Computed values

MnLaON (space group Pmmn) by r2SCAN meta-GGA → net magnetic moment 0.00 μB/atom
Sr2NCl (space group R-3m) by r2SCAN meta-GGA → net magnetic moment 0.00 μB/atom
Mn3LaSi2 (space group Imma) by DFT (PBE) → net magnetic moment 1.01 μB/atom
PdAg2Br6 (space group P-31m) by r2SCAN+rVV10 → net magnetic moment 0.00 μB/atom
Fe2BiAcO6 (space group Cm) by r2SCAN meta-GGA → net magnetic moment 0.00 μB/atom
TaBa2O3N (space group I4mm) by r2SCAN meta-GGA → net magnetic moment 0.00 μB/atom
V2MnO6 (space group C222) by r2SCAN meta-GGA → net magnetic moment 0.00 μB/atom
TiTl2F6 (space group P-3m1) by PBE0 → net magnetic moment 0.00 μB/atom